DFT results

crystal & space group & functional & abs(m$_{spin}$) on Sn (SOC) [Bohr magnetons] \\
\hline
SnTl$_2$KBr$_6$ & P2$_1$/c, monoclinic & r2SCAN+rVV10 & 0.24 \\